{"formula": "NO on unpassivated, bare Pd(111)", "case": "coverage 0.95 per nm², intact", "xc": "r2SCAN+rVV10", "minimum N-Pd distance between adsorbate N and surface Pd [angstrom]": 2.00, "largest change in N-O bond length on adsorption [angstrom]": 0.044}